gallium nitride, manganese–lithium complex (Mn_Ga–Li_Ga), ground-state configuration in each charge state by DD-r²SCAN (remark: not checked against measurements) → transition level above valence band (0/-1) 1.45 eV, pressure coefficient of the transition level's height above the valence band (0/-1) 10 meV/GPa, pressure coefficient of the transition level's depth below the conduction band (0/-1) 27 meV/GPa
cadmium telluride, lead at the cadmium position, spin-polarized, total moment 1 μB at charge state +1 and 0 μB at charge state 0 by HISS (remark: this method missed its lab check) → transition level above valence band (+1/0) 0.58 eV, transition level below conduction band (+1/0) 1.27 eV
GaAl3P4 (space group #215), antimony at the gallium position, chemically ordered alloy by DD-RSH-CAM → transition level above valence band (+2/+1) 1.32 eV, transition level below conduction band (+2/+1) 1.14 eV, transition level above valence band (+1/0) 1.72 eV, transition level below conduction band (+1/0) 0.74 eV
MgZn7Se8 (space group #216), tantalum interstitial defect, chemically ordered alloy by r²SCAN with HSE06 band edges (remark: a lower state may be missing; spin-orbit coupling matters here, and is left out; less sure for a partly filled d or f shell; a charge may not be stable; an unsure finite-size correction; the host's gap may be too narrow) → transition level above valence band (+5/+3) 0.04 eV, transition level below conduction band (+5/+3) 2.45 eV
single Ni impurity atom in glassy SiOₓ with x = 1.5, cell average, taking the minimum-energy configuration from each cell by DD-PBE0 on r²SCAN geometries (remark: not checked against measurements; the glass is a bond-switching model; this method may prefer other sites) → transition level above valence band (+2/+1) 0.98 eV, transition level above valence band (+1/0) 2.55 eV
monoclinic ZrO2 (space group P21/c), Sr on Zr's site next to a vacancy of O, in its lowest form at each charge by DD-r²SCAN (remark: not checked against measurements) → transition level above valence band (-1/-2) 5.32 eV, pressure coefficient of the transition level's height above the valence band (-1/-2) 14 meV/GPa, pressure coefficient of the transition level's depth below the conduction band (-1/-2) -13 meV/GPa
rhombohedral BaTiO3 (space group R3m), Pb on Ba's site by DD-RSH-CAM (remark: spin-orbit coupling matters here, and is left out) → transition level above valence band (+2/0) 1.19 eV, transition level below conduction band (+2/0) 4.00 eV
ScAl7N8 (space group #8), iridium at the aluminum position, ordered alloy, Wyckoff position 2a, coordinated by 4 N at an average distance of 1.91 Å by HSE06 (remark: spin-orbit coupling matters here, and is left out; less sure for a partly filled d or f shell; the host's gap may be too narrow) → transition level above valence band (-1/-2) 3.90 eV, transition level below conduction band (-1/-2) 1.44 eV, transition level above valence band (-2/-3) 4.73 eV, transition level below conduction band (-2/-3) 0.62 eV
InAl3P4 (space group P-43m), Bi on P's site, an ordered alloy by r²SCAN with HSE06 band edges (remark: spin-orbit coupling matters here, and is left out; the host's gap may be too narrow) → transition level above valence band (+1/0) 0.36 eV, transition level below conduction band (+1/0) 2.04 eV
bixbyite indium oxide (space group #206), tin–magnesium complex (Sn_In–Mg_In), ground-state configuration in each charge state by HSE06 (remark: not checked against measurements) → transition level above valence band (+1/0) 0.51 eV, pressure coefficient of the transition level's height above the valence band (+1/0) -4 meV/GPa, pressure coefficient of the transition level's depth below the conduction band (+1/0) 42 meV/GPa
theta-alumina, nitrogen–gallium complex (N_O–Ga_Al), ground-state configuration in each charge state by HSE06 (remark: not checked against measurements) → transition level above valence band (+1/0) 1.34 eV, pressure coefficient of the transition level's height above the valence band (+1/0) -8 meV/GPa, pressure coefficient of the transition level's depth below the conduction band (+1/0) 54 meV/GPa
Al7BN8 (space group Cm), Pd on B's site, an ordered alloy by G₀W₀@r²SCAN + r²SCAN relaxation energies (remark: less sure for a partly filled d or f shell; the host's gap may be too narrow; not converged with the cell's size; not checked against measurements) → transition level above valence band (-2/-3) 4.45 eV
OH on Se's site in free-standing monolayer WSe2 (2H) under 2% biaxial compression by r²SCAN+rVV10+SOC (remark: such values missed their lab check) → transition level above valence band (+1/0) 0.89 eV, transition level below conduction band (+1/0) 0.53 eV, transition level relative to the vacuum level (+1/0) -4.13 eV, transition level above valence band (0/-1) 1.47 eV, transition level below conduction band (0/-1) -0.04 eV, transition level relative to the vacuum level (0/-1) -3.56 eV
4H-silicon carbide, vacancy–scandium complex (V_Si–Sc_Si), hk configuration on the Si sublattice, M = 2 μB (q = -1) and 3 μB (q = -2), metastable geometry in the -1 charge state by DD-r²SCAN (remark: the same atoms are lower as another defect; may be a broken-symmetry spin state; the spin is unsure; the pair isn't bound at some charges) → transition level above valence band (-1/-2) 1.87 eV, transition level below conduction band (-1/-2) 1.64 eV
alpha-quartz SiO2 (space group P3221), Hf on Si's site next to interstitial F, net spin 1 μB at charge 0 and 0 μB at charge -1, in a metastable form at charge -1 by HISS (remark: this method missed its lab check) → transition level above valence band (0/-1) 2.54 eV, transition level below conduction band (0/-1) 6.44 eV
diamond-cubic Ge (space group Fd-3m), Bi on Ge's site next to C on Ge's site, in its lowest form at each charge by r2SCAN → transition level above valence band (+1/0) 0.16 eV, pressure coefficient of the transition level's height above the valence band (+1/0) 14 meV/GPa, pressure coefficient of the transition level's depth below the conduction band (+1/0) 33 meV/GPa